F guest atom in an interstitial hole of the asymmetric 70° (10 6̄ 4̄ 1)/(8 6̄ 2̄ 9̄) grain boundary of A3 (hcp) Ru, rank 26 among 79 sites, lowest MLIP energy first, solute density 0.99 nm⁻² / GGA-PBEsol (remark: not checked against measurements; it moved off that site as it relaxed) / segregation energy from its most stable site in bulk Ru (negative if bound): -2.21 eV